At the HSE06 level, the V<sub>O</sub>-V<sub>O</sub> complex in InGaZnO<sub>4</sub> in No. 10 (ordered-cation model, O site with local environment In×3, Zn×1, mean 2.12 Å, and O site with local environment In×3, Zn×1, mean 2.12 Å, N↑ − N↓ equivalent to 1 μB at q = +1 and 0 μB at q = 0, q = 0 not in its lowest-energy configuration but a metastable one) (remark: one charge is never the lowest (negative U)) shows a mass-weighted displacement ΔQ between the charge states (+1/0) of 7.30 amu^½ Å and a largest displacement of an atom between the charge states (+1/0) of 0.52 Å.
At the HSE06 (partly with r²SCAN force constants) + T-matrix and Boltzmann transport level, a F<sub>N</sub> center in GaN (charge state 0, off-center F resembling a vacancy-interstitial pair, defect density 1e20 cm⁻³) (remark: the same calculation in r2SCAN missed its lab check; rough, as an atom is too loosely held to be harmonic) shows a lattice thermal conductivity at 300 K (perpendicular to c) of 78.8 W/(m K) and a lattice thermal conductivity at 300 K (along c) of 76.6 W/(m K).
According to LAK + defect scattering theory, Al vacancy in Al2Ti in Cmmm (the 4j Al site, with the a axis shorter than b) (remark: not checked against measurements) has a residual resistivity in the dilute limit (averaged over directions) of 27.9 μΩ cm per at.%.
At the PBEsol level, Ta<sub>3</sub>S<sub>2</sub> in No. 39 (structure optimized with r2SCAN, axes chosen so that b > a > c) (remark: its Fermi surface is small, so slight doping could change this greatly) shows a mean Fermi velocity of 2.03 ×10⁵ m/s.
According to RPBE//r²SCAN+rVV10, the etch step (*Si)3Si• + HBr(g) → (*Si)3SiBr + H(g) (the dangling bond taking Br from HBr) on Si(111) terminated with one F per outermost Si atom (1.15 nm² supercell) (remark: r2SCAN+rVV10 missed its lab check on barriers; semilocal DFT tends to lower or remove radicals' barriers) has an activation barrier (from the adsorbed state) of 0.74 eV, a transition-state energy (relative to the separated reactants) of 0.76 eV, a reverse barrier (from the adsorbed products) of 0.08 eV and an overall barrier (largest rise from any state to a later one, desorption included) of 0.76 eV.
According to r²SCAN+rVV10, the reaction P=O + HF → P(F)-OH of one molecule with one P=O bond in PSG with a 1:8 P:Si atomic ratio (modeled as Si<sub>32</sub>P<sub>4</sub>O<sub>74</sub>) (at one 1.45 Å bond picked for a low product, with the attacked P bonded to 4 O, and the double bond's O to 1 P, at the transition state) (remark: the glass is a bond-switching model) has an imaginary wavenumber with the rest of the glass held still of 400 cm-1, a distance from the attacked P to the double bond's O of 1.54 Å, a distance from the attacked P to the molecule's F of 2.21 Å, a distance from the molecule's F to the transferred H of 1.39 Å and a distance from the double bond's O to the transferred H of 1.06 Å.
According to PBEsol, the band of the wag of NH2 bonded to Hf and Si (the lower in wavenumber of 2 such; one mode per cell) at the reacting site after the step N-H* + HfCl4 → N-HfCl3* + HCl on α-cristobalite SiO2(101) with 4.9 NH2 per nm² (1.6 nm² cell) (remark: not checked against measurements; one of several forms of this termination; the product may have lower forms; rough, from few k-points) has an infrared intensity (per cell, summed over both in-plane directions) of 36 km/mol.
At the r2SCAN level, ScRuSi in Pnma (remark: not checked against measurements) shows a squared Drude plasma energy (along a) of 5.64 eV², a squared Drude plasma energy (along b) of 16.3 eV² and a squared Drude plasma energy (along c) of 11.1 eV².
At the r²SCAN on r²SCAN+rVV10 geometries level, an F atom (in F3S, which has no bond to the surface; bonded to S; one of 3 alike) of reacted SF6 (split into F3S (with no bond to the surface) and 3 × F (on Ru)) on 0.25 ML O(hcp)/Ru(0001)-(2×2) (surface concentration Γ = 0.99 nm⁻²) (remark: other products may be lower; a charge-transfer final state, so the main line may lie higher) shows a Bader charge of F (with the core hole, counting its charge) of 0.02 e and an adsorbate's gain of Bader electrons with the core hole (which overstates the charge transfer) of 0.60.
According to RPBE//rev-vdW-DF2, the reaction Mo((CH3)3CN)2Cl2(g) + 1/5 H2O(g) → Mo(s) + 2 CH3C(CH3)NH(g) + 3/5 CH3CCH(g) + 1/5 CO(g) + 2 HCl(g) (remark: this method missed its lab check, putting depositions too far uphill) has an electronic reaction energy of 3.65 eV, a reaction free energy with each gas at 1 bar (200 °C) of 0.55 eV, a reaction free energy with each gas at 1 bar (300 °C) of -0.02 eV and a reaction free energy with each gas at 1 bar (400 °C) of -0.58 eV.
At the transition-state theory on rev-vdW-DF2//r²SCAN+rVV10 level, the reaction AlHMe2 → AlHMe* + Me* (AlHMe2 = hydridodimethylaluminium) on Cu (111), bare (0.88 nm² slab cell, gas phase at 10 Pa) (remark: this method missed its lab check on sticking probabilities; with estimated vibrations) shows a log10 of the rate constant of the reaction from the adsorbed state in s⁻¹ (250 °C) of 8.2.
At the rev-vdW-DF2 level, adsorbed AlH<sub>2</sub>F on W(110) (remark: this method missed its lab check; some starts fell apart, so it may be short-lived) shows an adsorption energy (negative if bound) of -3.29 eV and a formation energy (against Al(s), HF(g) and H2(g)) of -3.73 eV.